Formula & System & Theory & Remark & Result \\
\hline
calcium and tin co-doped AlN, hexagonal BN-like polymorph with planarity enforced, 25% and 25% of cation sites respectively & unstressed, disorder represented by a single Al$_{24}$Ca$_{12}$Sn$_{12}$N$_{48}$ quasirandom cell & HSE06 on r2SCAN+rVV10 geometries & this method missed its lab check & calculated band gap (counting any defect levels) 1.49 eV \\
polar o-HfO$_2$ with 6.25% of the cations replaced by Y and 1.56% of the O sites left vacant as compensation & film constrained in plane to the (111) net of the polar phase, biaxially strained by -2%, own lowest-energy orientation, alloy modeled by one Hf$_{30}$Y$_2$O$_{63}$ SQS & HSE06 on r2SCAN+rVV10 geometries & not checked against measurements & calculated band gap (counting any defect levels) 4.89 eV \\
polar o-HfO$_2$ with 6.25% of the cations replaced by Er and 1.56% of the O sites left vacant as compensation & (001)-oriented film at -2% epitaxial strain, biaxial, one Hf$_{30}$Er$_2$O$_{63}$ special quasirandom structure, uniform switching in which polar layers become spacers and vice versa & HSE06 on r2SCAN+rVV10 geometries & 4f levels left out & calculated band gap (at the transition state) 5.34 eV \\
polar orthorhombic (Pca21) ZrO2 with Ga on 3.12% of the cation sites and V on 3.12% of the cation sites & stress-free, one quasi-random Zr30GaVO64 cell & hybrid DFT (HSE06) & not checked against measurements & calculated band gap (counting any defect levels) 3.52 eV \\
wurtzite GaN with In on 16.7% of the cation sites & (0001) film at +3% biaxial strain, one quasi-random Ga40In8N48 cell, uniform polarization reversal through the layered hexagonal structure & HSE06 on r2SCAN+rVV10 geometries & - & calculated band gap (at the transition state) 2.39 eV \\
wurtzite GaN with Mg on 12.5% of the cation sites and Mo on 4.17% of the cation sites & stress-free, one quasi-random Ga40Mg6Mo2N48 cell & HSE06 on r2SCAN+rVV10 geometries & this method missed its lab check & calculated band gap (counting any defect levels) 1.89 eV \\
perovskite BaTiO3 with 4 Pb for Ba in 8 formula units & one quasi-random cell, stress-free, space group P42mc & DD-PBE0 on r2SCAN+rVV10 geometries & not checked against measurements & calculated band gap 3.14 eV \\
polar o-Hf$_{0.5}$Zr$_{0.5}$O$_2$ with 12.5% of the cations replaced by Ce & (111) epitaxial film, biaxial strain of 0%, alloy modelled by one Hf$_{14}$Zr$_{14}$Ce$_4$O$_{64}$ SQS, spatially uniform switching via a tetragonal structure & HSE06 on r2SCAN+rVV10 geometries & - & calculated band gap (at the transition state) 4.04 eV \\
polar o-Hf$_{0.5}$Zr$_{0.5}$O$_2$ with 3.12% of the cations replaced by Sr and 1.56% of the O sites left vacant as compensation & (001) film, equibiaxial strain 0%, one SQS realization (Zr$_{16}$Hf$_{15}$SrO$_{63}$), lowest unconstrained path found for polarization switching in 32 f.u. & HSE06 on r2SCAN+rVV10 geometries & - & calculated band gap (at the transition state) 5.24 eV \\
rock salt ZnO with S on 2.08% of the anion sites & stress-free, Zn48O47S cell & HSE06 on r2SCAN+rVV10 geometries & this method missed its lab check & calculated band gap (counting any defect levels) 2.57 eV \\
polar o-ZrO$_2$ with 6.25% of the cations replaced by La and 1.56% of the O sites left vacant as compensation & (001) film, equibiaxial strain +2%, one SQS realization (Zr$_{30}$La$_2$O$_{63}$), lowest unconstrained path found for polarization switching in 32 f.u. & HSE06 on r2SCAN+rVV10 geometries & - & calculated band gap (at the transition state) 5.03 eV \\
wurtzite-structure AlN containing 12.5 at.% strontium and 12.5 at.% zirconium relative to total cations & zero stress, single Al$_{36}$Sr$_6$Zr$_6$N$_{48}$ SQS, lowest-energy unconstrained switching path found, 48 f.u. reversed & HSE06 on r2SCAN+rVV10 geometries & - & calculated band gap (at the transition state) 2.55 eV \\
wurtzite ZnO with Si on 2.08% of the cation sites and compensating vacancies on 2.08% of the cation sites & stress-free, one quasi-random Zn46SiO48 cell, uniform polarization reversal through the layered hexagonal structure & HSE06 on r2SCAN+rVV10 geometries & - & calculated band gap (at the transition state) 2.49 eV \\
tetragonal (P42/nmc) Hf0.5Zr0.5O2 with Tm on 6.25% of the cation sites and compensating vacancies on 1.56% of the O sites & stress-free, one quasi-random Hf15Zr15Tm2O63 cell & HSE06 on r2SCAN+rVV10 geometries & not checked against measurements; 4f levels left out & calculated band gap (counting any defect levels) 5.79 eV \\
P42/nmc tetragonal ZrO$_2$:(Y,H), Y on 3.12% of cation sites, H on 1.56% of anion sites & unstressed, disorder represented by a single Zr$_{31}$YO$_{63}$H quasirandom cell & DFT (PBEsol) & not checked against measurements & calculated band gap (counting any defect levels) 3.86 eV \\
8-formula-unit SrZrO$_3$ perovskite supercell with 6 Sn substituted for Zr & SQS, no configurational averaging, zero stress, space group: P21/m & HSE06 on r2SCAN+rVV10 geometries & not checked against measurements & calculated band gap 4.33 eV \\